Calculated properties

[r2SCAN] Al3Sc [Pm-3m], interstitial Br, most stable site, Br takes a site of Al and pushes that atom out, Br next to 9 Al and 4 Sc, host Al displaced off the lattice sites, Br taken from HBr with release of H2 (remark: not checked against measurements): solution energy E_sol excluding zero-point energy = 4.77 eV, zero-point-corrected energy of solution ΔE_sol = 4.76 eV
[r2SCAN on r2SCAN+rVV10 geometries] hydroxyl-terminated wurtzite ZnO(0001) with bridging OH at a surface density of 5.6 nm⁻², O atom (bonded to C, and to Zn of the surface; O-C 1.30 Å, O-surface Zn 2.07 Å) of intact adsorbed Mo(CO)6, surface coverage 0.92 nm⁻² (remark: the slab has an unscreened polarization field; a bond of the surface opens): Q_Bader of O (ground state) = -1.29 e, O Bader charge (core-hole state, incl. hole charge) = -0.79 e, core-hole-induced increase in the adsorbate's Bader electron count (overestimates CT) = 0.28
[rev-vdW-DF2//r2SCAN+rVV10] non-crystalline HfO2 with 6.7 F atoms per square nanometre, ligand transfer F* + SiCl3(CH3) → Cl* + SiFCl2(CH3), which hands Cl to a top Hf atom (originally bonded to 5 F and 1 O), 1.19 nm^2 surface supercell (remark: r2SCAN+rVV10 missed its lab check on barriers; one patch of a glass that a learned potential made; the barrier may be largely the molecule's release from another site; the surface is metastable, as it has a lower form): activation barrier relative to the adsorbed state = 0.84 eV, transition-state energy relative to the separated reactants = 0.25 eV, transition-state energy relative to the adsorbed products = 0.75 eV, overall barrier including desorption (largest rise from any state to a later one) = 0.84 eV
[G0W0@ωB97X-D3(BJ)//ωB97X-D3(BJ)] gaseous WCl4(OiPr)2, name: tetrachlorodiisopropoxotungsten (remark: not checked against measurements): ionisation energy of occupied level 31, counted from the highest, degenerate levels grouped = 24.2 eV, ionisation energy of occupied level 32, counted from the highest, degenerate levels grouped = 24.9 eV, ionisation energy of occupied level 33, counted from the highest, degenerate levels grouped = 25.0 eV, ionisation energy of occupied level 34, counted from the highest, degenerate levels grouped = 31.0 eV, ionisation energy of occupied level 35, counted from the highest, degenerate levels grouped = 31.7 eV
[PBEsol] Ir(Cr) Σ11 (113)/[1-10] symmetric tilt grain boundary, fcc Ir host with Cr at the boundary, areal solute density 1/0.86 nm⁻² (remark: the same calculation in r2SCAN missed its lab check): segregation energy at the most stable site, relative to a substitutional site in bulk Ir (negative = favorable segregation) = -0.01 eV
[r2SCAN ΔSCF on r2SCAN+rVV10 geometries] β-Ga2O3 (010) surface without adsorbates, surface O atom (bonded to 2 Ga, and to Zr of the adsorbate; 0.1 Å below the adsorbate-free surface's top heavy atom; one of 2 alike) beside reacted ZrCl4 (split into Cl3Zr (on Ga and O) and Cl (on Ga)), surface coverage 0.73 nm⁻² (remark: its lab check passed, but had no case like this; the surface is metastable, as it has a lower form; other products may be lower): O 1s core-level binding energy (CLBE, from the surface's pre-adsorption vacuum level, aligned to one measured peak) = 536.01 eV, O 1s binding energy shift relative to the substrate peak = -0.33 eV, initial-state term of ΔEB(O 1s) relative to the substrate line = -0.15 eV, screening component of the substrate-referenced oxygen 1s binding-energy shift = -0.18 eV
[r2SCAN] La at the coincidence interface of Cu(111) with bcc Ta(110), areal solute density 1/0.78 nm⁻², commensurate 14:10 surface cells, θ = 10.2°, ε(Ta) = 3.1%, -2.7% (remark: not checked against measurements; an idealized interface, with no sites tried inside the Ta): segregation energy at the most stable site, relative to a substitutional site in bulk Cu (negative = favorable segregation) = -0.72 eV
[HSE06 ΔSCF on r2SCAN+rVV10 geometries] pristine GaN(10-10), Cl atom (bonded to Si, and to Ga of the surface; Cl-Si 2.48 Å, Cl-surface Ga 2.31 Å) of intact adsorbed Si2Cl6, surface coverage 1.01 nm⁻² (remark: not checked against measurements; partly dissociated, with a bond stretched by over 18%; at best metastable, as a reacted form is lower): chemical shift ΔEb of the chlorine 2p3/2 binding energy relative to chlorine bonded to silicon in Si2Cl6 vapour = -2.50 eV
[PBEsol on r2SCAN geometries] an extra W atom in amorphous Zr2Al2O7, charge +5, Fermi level at mid-gap, mean over cells' lowest sites (remark: not checked against measurements; a learned potential made the glass): solution energy with respect to elemental bulk W = 1.75 eV, solution energy referenced to the isolated W atom = -7.39 eV
[harmonic transition-state theory on RPBE//rev-vdW-DF2] the reaction Mo(N(CH3)2)4* → Mo(CH3NCH2)(N(CH3)2)3* + H* on Si-terminated tetragonal MoSi2(112) precovered with 4.8 CH3 per nm², 1.65 nm² cell (remark: the barrier may be too high, as the path starts above the reactants' lowest state; may be too fast, as any rise to the separated fragments isn't counted; the reactant is unbound in this method, so this means little): lg(k_fwd/s⁻¹) at 200 °C = -26.8, lg(k_fwd/s⁻¹) at 300 °C = -20.2, lg(k_fwd/s⁻¹) at 400 °C = -15.5
[LDA] P42/nmc tetragonal HfO2 containing 6.25% aluminum and 6.25% phosphorus on the metal sites, zero stress, one Hf28Al2P2O64 special quasirandom structure (SQS) (remark: the same calculation in r2SCAN+rVV10 missed its lab check; the tetragonal cell is distorted, and is tetragonal only on average): E − E_mono = -37.2 meV per formula unit
[PBEsol] Mn impurity in the Σ = 7 (0001) twist grain boundary of hcp ruthenium, areal solute density 0.75 atoms/nm² (remark: the same calculation in r2SCAN missed its lab check): segregation energy at the most stable site, relative to the most stable site in bulk Ru (negative = bound) = -0.08 eV
[r2SCAN] non-crystalline In-Ga oxide of metal composition In:Ga = 3:1, In atom (bonded to 6 O; 3.51 Å from the defect) at interstitial H (charge -1; as a hydroxyl; nearest metals In at 2.5 Å, In at 2.5 Å, In at 2.6 Å, In at 2.8 Å and In at 3.2 Å) (remark: such values missed their lab check, which had only other elements; a learned potential made the glass; metals trap two of the electrons, and in HSE06 such forms are almost never as stable as charge +1; includes a lasting rearrangement of the glass; the sign means little, as η is near 1): ¹¹⁵In nuclear quadrupole coupling constant (C_Q) = 152 MHz, electric field gradient asymmetry parameter = 0.99
[r2SCAN] substitutional B on the W site in amorphous W4N, mean value over the sites sampled (remark: a learned potential made the glass): electrons lost by B according to Bader charge analysis = -0.65 e, QTAIM atomic volume of B = 10.2 Å3, local magnetic moment of B = 0 μ_B, dNN of B = 2.06 Å
[B3LYP-D4/C-PCM] the fourth transition state in the aqueous cleavage of the Si-Si bond of SiF3-Si(SiH3)(GeH3)2 (a cluster model of SiGe) by OH⁻, 3 further explicit waters, etchant at 1 mol/L, associative path; at this point: H transfer: silicon–silicon separation along the bond to the leaving group = 4.665 Å, magnitude of the imaginary frequency ν‡ = 785 cm-1
[r2SCAN+rVV10] non-crystalline GaF3, ligand transfer F* + SiCl2(CH3)2 → Cl* + SiFCl(CH3)2, which hands Cl to a top Ga atom (originally bonded to 5 F), 1.39 nm^2 surface supercell (remark: one site of one small amorphous model): interatomic Cl-Ga distance in the activated complex (bond made by the reaction) = 2.20 Å, interatomic Si-F distance in the activated complex (bond made by the reaction) = 1.86 Å, r(Si-Cl) at the TS, bond broken = 2.57 Å, r(F-Ga) at the TS, bond broken = 1.92 Å, lower limit of the imaginary vibrational frequency at the transition state = 109 cm-1